Simulation summary

At the r²SCAN+rVV10+SOC level, a sheet of Zr2SSeTe2 (Pm) (2 layers) shows an E_vac − EF of 4.95 eV. At the r²SCAN+SOC level, v_Sb^{×} (site 2 of 2) in Sr8BiSb5 (I-4) (28-atom cell) shows a DOS within ~0.4 eV of EF of 0.354 states/eV per atom. At the GGA-PBEsol level, Ba2ThAg2Se5 (C2/m) shows a bulk modulus of 43 GPa. According to GGA-PBEsol, Cu2SnTe2S (Cc) has a mixing energy relative to Cu2SnS3 and Cu2SnTe3 in the Cc structure of 15.78 meV atom⁻¹. At the r²SCAN+D3(BJ)-ATM level, v_C^{×} (site 4 of 5) in Hf2Zr2MoC5 (R3m) (30-atom cell, from the pure elements) shows an E_form of -0.31 eV. According to GGA-PBEsol, v_O^{×} in CaCu3O4 (Pm-3n) (32-atom cell) has a DOS within ~0.4 eV of EF of 0.390 states/eV per atom. According to r2SCAN meta-GGA, TbTl3 (Pm-3m) (remark: not the ground state) has a DOS within ~0.2 eV of EF of 4.030 states/eV per atom, an average vF of 0.830 10⁵ m/s, a spin polarization around the Fermi energy of -90.13 % and a max. atomic spin moment ms of 5.846 Bohr magnetons. At the r2SCAN meta-GGA level, a KBiSTe(11-20) slab (R3m) (4.3 Å film) shows a valence band maximum below the vacuum level of 4.65 eV. At the BLYP level, Al substituting for Ga (next to 8 Ga and 4 Hf) in HfZrGa6 (P4/mmm) (1 in 24) shows a DOS within ~0.4 eV of EF of 0.402 states/eV per atom. According to DFT-LDA, Y2MnSnO6 (R3) has a max. atomic spin moment ms of 4.707 Bohr magnetons. According to PBEsol+D3(BJ), v_S^{×} (site 2 of 3) in Zn6S3Se2Te (P3m1) (36-atom cell, from the pure elements) (remark: doubtful: it includes the strain energy of another functional's geometry) has an E_form of 4.29 eV. At the WC level, a ScSeS(1 0 0) slab (P21) (11.0 Å film) (remark: doubtful: the cell's symmetry or starting geometry may have kept it from a lower structure) shows a DOS within ~0.2 eV of EF of 0.078 states/eV per atom. At the rMGGAC level, LaCoH6 (R-3m) shows a computed largest eigenvalue gap in the neighborhood of the Fermi level of 2.186 eV and a computed gap between the highest occupied and lowest unoccupied levels of 2.186 eV. At the r2SCAN meta-GGA level, Nb8CuRh7 (I4/mmm) (middle pair) shows a lattice parameter a of 8.007 Å, a c-axis length of 15.49 Å and a minimum Cu–Cu separation of 3.838 Å. At the PET-OMat-S (machine-learned potential) level, Co_Fe^{×} in Mg2FeCo3 (R-3m) (24-atom cell, from the pure elements) shows an E_form of -0.11 eV. According to optPBE-vdW, Co2Ag2Cu3 (C2/m) has a net magnetic moment μ of 0.45 μ_B/atom. According to r2SCAN meta-GGA, LaPdIn4 (Cmcm) has a computed energy gap of 0.00 eV. According to r2SCAN meta-GGA, Au8Ga3Sn2 (C2/m) has a DOS within ~0.4 eV of EF of 0.297 states/eV per atom. According to r²SCAN+D3(BJ), v_Ba^{×} in BaSO4 (Pnma) (48-atom cell, from the pure elements) has an E_form of 12.68 eV. At the HSE06 hybrid DFT level, an Ag3GaAl2(0 1 0) slab (Pmmn) (4.4 Å film) shows a computed energy gap of 0.00 eV. At the DD-r²SCANH level, SnGeSi4N8 (I-4) shows a computed largest eigenvalue gap in the neighborhood of the Fermi level of 4.903 eV and a computed gap between the highest occupied and lowest unoccupied levels of 4.903 eV. At the GGA-PBEsol level, Ba4SbI5 (C2/m) shows a computed energy gap of 1.28 eV. At the r2SCAN meta-GGA level, Ti2NAs (R3m) shows a lattice parameter a of 3.175 Å, a c-axis length of 17.63 Å, a volumetric mass density of 5.979 g/cm3, an average nearest-neighbour interatomic distance of 2.243 Å and a minimum atomic pair distance r_min of 2.104 Å. At the HSE06 hybrid DFT level, a GeO2(1 0 0) slab (Pna21) (5.2 Å film) shows an E_vac − E_CBM of 3.88 eV.